Computed values

We ran r²SCAN on V4Si2C [Pbam, #55] and found that its V/N is 12.2 Å3/atom.
When CsC7Bi3 [Pc, #7] is calculated with r²SCAN+rVV10, the volumetric mass density is 5.96 g cm⁻³, the E_compound − E_competing phases is 44 meV atom⁻¹, the cohesive energy Ec is 5.73 eV atom⁻¹ and the total DOS at the Fermi energy is 0.19 per eV per atom.
We ran r²SCAN+rVV10 on VS [P2/c] and found that its K0 is 97 GPa.
When SrNiO3 [Pnma, #62] is calculated with HSE, the theoretical minimum direct band gap is 3.34 eV.
We ran r²SCAN+rVV10 on tetragonal CsAuI3 perovskite [I4/mmm, #139] and found that its volumetric mass density is 5.83 g cm⁻³, its E_compound − E_competing phases is -48 meV atom⁻¹ and its cohesive energy Ec is 2.61 eV atom⁻¹.
When GeAs [I4mm, #107] is calculated with r²SCAN, the V/N is 20.4 Å3/atom.
We ran r²SCAN on ZnBeTe2 [Cmmm, #65] and found that its V/N is 26.9 Å3/atom.
When an YPd5Tl2(001) slab [I4/mmm, #139] is calculated with r²SCAN, the work function φ is 3.53 eV.
When a Mn15TcN16(301) slab [Im-3m, #229] is calculated with r²SCAN, the surface formation energy is 1.29 J m-2.
We ran r²SCAN+rVV10 on Sc2Ni3ZnSb3 [Imm2, #44] and found that its net magnetization is 0.00 Bohr magnetons per atom.
When LiZn7Ti8N16 [P1, #1] is calculated with r²SCAN, the theoretical bandgap is 0.00 eV.
We ran r²SCAN on a Sc5CoGa2(210) slab [Pbam, #55] and found that its surface formation energy is 1.39 J m-2.
When ThAu2AlSi [P4/nmm] is calculated with r²SCAN, the V/N is 19.6 Å3/atom.
We ran r²SCANh on Be15PtSe16 [C2/m, #12] and found that its theoretical bandgap is 1.13 eV.
When La2Ti2O7 pyrochlore is calculated with HSE, the theoretical minimum direct band gap is 4.43 eV. Experiment gives La2Ti2O7 (P21) an optical gap of 4.0 eV.
We ran r²SCAN on a Co3Pt5(221) slab [Cmmm, #65] and found that its surface formation energy is 1.74 J m-2.